Computed values

Task: estimate the LAK ΔSCF on r²SCAN geometries result for an In atom (neighbours O at 2.04, 2.11, 2.13, 2.16 and 2.20 Å; nearest metal In at 3.18 Å) in a-InGaZnO4 (low density, 4.75 g/cc) (defect-free, quenched sample 6) (remark: not checked against measurements; a learned potential made the glass).
Answer: In 3d core-level shift (CLS) from the mean In binding energy in the pristine film -0.05 eV